Within r²SCAN on r²SCAN+rVV10 geometries, a surface Si atom (bonded to Si and 2 Ge, and to Cl of the adsorbate; 0.4 Å below the adsorbate-free surface's top heavy atom; one of 2 alike) beside reacted Cl2 (split into 2 × Cl (on Si)) on pristine Si0.5Ge0.5(100) with buckled dimers in a p(2×2) arrangement (at a coverage of 0.82/nm²) (remark: one random arrangement of the alloy; other products may be lower) is found to have a ground-state partial charge on Si from Bader analysis of 0.78 e, a net Bader charge of the core-ionized silicon atom, core-hole charge included of -0.10 e and a spread of the Si 2p3/2 initial-state shifts across like atoms (highest minus lowest) of 0.32 eV.

Within r²SCAN on r²SCAN+rVV10 geometries, a Si atom (in C3H9Si; bonded to 3 C, and to 3 Re of the surface) of the adsorbed product of the step SiMe3(NMe2) → SiMe3* + NMe2* on bare Re(0001) (coverage 0.95 per nm²) (remark: the product may have lower forms) is found to have a ground-state partial charge on Si from Bader analysis of 1.92 e, a net Bader charge of the core-ionized silicon atom, core-hole charge included of 0.99 e and a change in adsorbate Bader electron population from the ground state to the core-hole state (overestimates electron transfer) of 0.97.

Vacancy-mediated migration of Si in niobium nitride (Nb4N3) in I4/mmm, #139 (substituting for Nb, as a complex with a vacant Nb site) was studied in DFT (r2SCAN), where its QTAIM (Bader) net atomic charge of Si at the saddle point equals 3.10 e, its Si magnetic moment at the saddle point equals 0 μB, its relaxation volume ΔV_rel at the transition state equals -3.9 Å^3 and its minimum Si-N distance at the transition state equals 1.73 Å.

Within DFT (r2SCAN), La on Zr's site next to a vacancy of O in ZrSiO4 in I41/amd (charge -1, atom: Si with 3 O at 1.67 to 1.69 Å, 1.5 Å from the defect) (remark: the vacancy's electrons may be shared out unevenly) is found to have a ground-state q_Bader(Si) of 1.88 e and a defect-induced change in the Bader charge on silicon of -1.31 e.